Calculated properties

| Crystal | Space group | System | Method | WF [eV] |
|---|---|---|---|---|
| ZrVSi | P4/nmm | (001) surface | r²SCAN | 2.8 |
| antiperovskite La3InN | Pm-3m | (111) surface | GGA-PBE | 3.1 |